DFT results

| formula | symmetry | system | method | specific surface energy [J/m^2] |
|---|---|---|---|---|
| Zn6CaSr5(0 1 0) surface | Cmmm, No. 65 | 8.0 Å film | r²SCAN | 0.62 |